First-principles data

With HSE06+D3, we obtain for a two-dimensional crystal of Sn₃GeS₄Se₄ (Pm, no. 6) (2 layers) a cleavage energy E_cl of 0.23 J/m².
With r2SCAN+rVV10, we obtain for a sheet of PbSnTe2 (Amm2) (2 layers) a cleavage energy E_cl of 0.47 J/m².